compound & space group & case & method & remark & result \\
\hline
CrSBr & - & sheet, +2.4% uniaxial strain in its plane, at right angles to a shortest lattice vector, other dimensions held & WC & - & largest local spin magnetic moment μ$_{spin}$ 3.266 μ_B \\
intermetallic GdNi$_2$Ga$_9$ & P6/mmm & - & PBE+U & - & largest local spin magnetic moment μ$_{spin}$ 7.030 μ_B \\
hexagonal tungsten monocarbide & P$\bar{6}$m2 & [1$\bar{1}$00]–[11$\bar{2}$0] shear strain: +1.2% & SevenNet-0 (machine-learned potential) & - & wavenumber of the lowest-lying optical phonon at the Brillouin zone centre (negative if imaginary) 400.9 1/cm \\
KSbO$_2$ & R$\bar{3}$m & - & PBEsol & - & mean atomic volume 16.4 Å³/atom \\
chromium molybdenum nitride (CrMoN$_2$) & P3m1 & - & PBEsol & - & D(E) averaged from about 0.2 eV below to about 0.2 eV above E$_F$ 0.543 states/eV per atom \\
cubic strontium titanium oxide & - & - & GLLB-SC & doubtful & orientationally averaged effective hole mass (harmonic average) 1.955 m_0 \\
tantalum molybdenum nitride (TaMo$_3$N$_4$) & P$\bar{3}$m1 & - & PET-OMat-S (machine-learned potential) & without LO-TO splitting & highest-frequency Γ mode without LO–TO splitting 590 1/cm \\
zinc tin oxide (ZnSn$_3$O$_4$) & I4mm & +1% strain applied along the [001] axis & r2SCAN+D3(BJ) & - & effective mass of electrons 0.34 m_0 \\
Sn$_2$N$_2$S & Immm & - & SevenNet-l3i5 (machine-learned potential) & - & G$_{VRH}$ 48.55 GPa; Young's modulus E in the Hill approximation 125.2 GPa; Hill-averaged Poisson ratio 0.290; longitudinal acoustic velocity (polycrystalline average) 5.391 km/s; v$_t$ (polycrystal) 2.933 km/s; Debye temperature from elastic constants 375.1 K \\
indium gallium antimonide (In$_2$GaSb$_3$) & P3m1 & - & LDA & - & bulk modulus K 49 GPa \\
hafnium vanadium platinum selenide (HfVPtSe$_6$) & P3m1 & - & PBE+D3(BJ) & - & mean atomic volume 21.4 Å³/atom \\
L12 MnPt3 & Pm-3m & - & r2SCAN+rVV10 & - & Debye temperature from elastic constants 322.4 K \\